F-terminated Si(100)-(2×1), one F per dimer atom, etch step (*Si)2(*SiF)SiF + HF(g) → (*Si)2SiF2 + *SiHF (HF breaking the Si-Si dimer bond), 1.18 nm² surface cell; r2SCAN+rVV10 (remark: this method missed its lab check on barriers); activation barrier (from the adsorbed state) 1.47 eV; transition-state energy (relative to the separated reactants) 1.13 eV; reverse barrier 2.82 eV; overall barrier (largest rise from any state to a later one) 1.47 eV
H-covered Si(001)-2×1, reaction GeCl2(g) + H* → GeHCl2* (insertion in a surface bond) at a surface Ge atom next to Ge, 2.36 nm² cell; HSE06-D3(BJ)//r2SCAN+rVV10 with a CCSD(T) cluster correction (remark: not checked against measurements); activation barrier (from the adsorbed state) 1.22 eV; transition-state energy (relative to the separated reactants) 0.62 eV; reverse barrier 1.81 eV; overall barrier (largest rise from any state to a later one) 1.22 eV
bare Mo(110), reaction [CHO2]* + MoCl5 → Cl* + [CHO2]MoCl4* at a full inhibitor layer of HCOOH (bound by HCOOH → CHO2* + ½ H2; 7.2 per nm²), 1.54 nm² cell; r2SCAN+rVV10 (remark: not checked against measurements; from a constrained structure, not a true saddle; the adsorbed precursor is ionized, so this holds only at about one per cell; the constraint may raise the top); activation barrier (from the adsorbed state) 0.94 eV
amorphous SiO$_{2}$ surface with an OH density of 4.1 nm⁻², reaction O-Si(nPr)Cl2* + H2O → O-Si(nPr)Cl(OH)* + HCl (co-reactant's ligand exchange; following O-H* + Si(nPr)Cl3 → O-Si(nPr)Cl2* + HCl; the grafted Si is bonded to one O of the surface), 1.45 nm² surface cell; RPBE//r2SCAN+rVV10 (remark: r2SCAN+rVV10 missed its lab check on barriers; a lower path may exist; one patch of a glass that a learned potential made); activation barrier (from the adsorbed state) 0.89 eV; transition-state energy (relative to the separated reactants) 0.83 eV; reverse barrier (from the adsorbed products) 0.86 eV
bare (100) face of TiN, reaction SiMe3(NHSiMe3) → hmds* + H* (by N-H scission, with the H going to the surface's N; SiMe3(NHSiMe3) = hexamethyldisilazane), 1.16 nm² supercell; optB88-vdW//r2SCAN+rVV10 (remark: r2SCAN+rVV10 missed its lab check on barriers); activation barrier (from the adsorbed state) 0.98 eV; transition-state energy (relative to the separated reactants) 0.00 eV
amorphous Al$_{2}$O$_{3}$ surface with an OH density of 7.2 nm⁻², reaction O-H* + RuCp2 → O-Ru(C5H5)* + CpH (RuCp2 = bis(cyclopentadienyl)ruthenium), 1.11 nm² supercell; r2SCAN+rVV10 (remark: this method missed its lab check on barriers; one patch of a glass that a learned potential made; the slab has a lower form); activation barrier (from the adsorbed state) 2.14 eV; transition-state energy (relative to the separated reactants) 1.24 eV
bare TiSi$_{2}$(001) in the C54 phase, reaction SiMe3(NMe2) → SiMe3* + NMe2* (with further changes of bonds; SiMe3(NMe2) = (dimethylamino)trimethylsilane), 1.57 nm² supercell; rev-vdW-DF2//r2SCAN+rVV10 (remark: r2SCAN+rVV10 missed its lab check on barriers; includes a rearrangement of the surface; the slab has a lower form); activation barrier (from the adsorbed state) 0.83 eV
W(110) with an ordered (2×1) O adlayer in triply coordinated sites at θ = 1/2, reaction SiMe3(NMe2) → SiMe3* + NMe2* (dissociative adsorption), 1.13 nm² surface cell; rev-vdW-DF2//r2SCAN+rVV10 (remark: r2SCAN+rVV10 missed its lab check on barriers); activation barrier (from the adsorbed state) 0.66 eV; transition-state energy (relative to the separated reactants) -0.01 eV; reverse barrier 1.26 eV; overall barrier (largest rise from any state to a later one) 0.66 eV
amorphous InGaZnO4 with 6.9 OH per nm², etch step *In + *OH + HF(g) + HF(g) → *In-F + HF(g) + H2O(g) (HF turning OH into H2O, with a second HF as the proton's relay, with its F going to In), 1.16 nm² cell; RPBE//r2SCAN+rVV10 (remark: not checked against measurements; a higher saddle may lie on the way; one patch of a glass that a learned potential made; the saddle covers only a later part of the step; the surface is metastable, as it has a lower form); activation barrier (from the start of the path) 0.13 eV; transition-state energy (relative to the separated reactants) -1.34 eV; overall barrier (largest rise from any state to a later one, desorption included) 0.85 eV
a-Si$_{3}$N$_{4}$ with 4.3 NH$_{2}$/nm² and 4.3 NH/nm², reaction MeSH → SMe* + H* (by S-H scission, opening one of the surface's Si-N bonds; MeSH = methanethiol), 1.16 nm² supercell; rev-vdW-DF2//r2SCAN+rVV10 (remark: r2SCAN+rVV10 missed its lab check on barriers; its edge-sharing tetrahedra may be unusually reactive; one patch of a glass that a learned potential made; the slab has a lower form); activation barrier (from the adsorbed state) 0.67 eV; transition-state energy (relative to the separated reactants) 0.09 eV
bare ($\bar{1}$11) surface of monoclinic ZrO$_{2}$, etch step *Zr + *OH + HBr(g) → *Zr-Br + H2O(g) (HBr turning OH into H2O; once the site has reacted with 1 HBr), 1.33 nm² surface cell; HSE06-D3(BJ)//r2SCAN+rVV10 (remark: not checked against measurements); activation barrier (from the adsorbed state) 0.07 eV; transition-state energy (relative to the separated reactants) -0.42 eV; reverse barrier (from the adsorbed products) 0.56 eV; overall barrier (largest rise from any state to a later one, desorption included) 0.43 eV
threefold-coordinated (sp²) amorphous BN, reaction B-N + NH3 → B-NH2 + H-N of one molecule with one B-N bond, one scissile bond of 1.51 Å chosen for a low-energy transition state and product, 3 N around the attacked B, 3 B around the leaving N at 105° and 135° to the scissile bond; rev-vdW-DF2 on r2SCAN+rVV10 geometries (remark: barely checked against measurements; the glass is a bond-switching model; probably about 0.2 eV too low, to judge by coupled cluster on molecules; the highest of 2 saddles; the molecule is no longer intact at the start); activation barrier (from the molecule's lowest state beside the bond) 0.61 eV
amorphous HfO$_{2}$ surface with an OH density of 6.7 nm⁻², reaction O-H* + HfCp(OMe)3 → O-Hf(OMe)3* + CpH (HfCp(OMe)3 = (cyclopentadienyl)trimethoxohafnium), 1.19 nm² supercell; ωB97M-V//r2SCAN+rVV10 (remark: r2SCAN+rVV10 missed its lab check on barriers; one patch of a glass that a learned potential made); activation barrier (from the adsorbed state) 1.51 eV; transition-state energy (relative to the separated reactants) -1.51 eV
otherwise H-saturated Ge(110), reaction GeCl4(g) → GeCl3* + Cl* (dissociative adsorption) at two bonded surface atoms (bare Ge and bare Ge), 1.36 nm² surface cell; r2SCAN+rVV10 (remark: this method missed its lab check on barriers); activation barrier (from the adsorbed state) 0.25 eV; transition-state energy (relative to the separated reactants) -0.13 eV; reverse barrier 2.11 eV; overall barrier (largest rise from any state to a later one) 0.25 eV
amorphous RuO$_{2}$ film on Ru(0001) bearing 3.8 OH/nm² (model of the native oxide on Ru), reaction O-H* + RuO4 → O* and (RuO4·H)*, 1.57 nm² supercell; RPBE//r2SCAN+rVV10 (remark: r2SCAN+rVV10 missed its lab check on barriers; a structure isn't fully relaxed; includes a rearrangement of the surface; its electronic state is in doubt; one patch of a glass that a learned potential made; other bonds change too); activation barrier (from the adsorbed state) 1.31 eV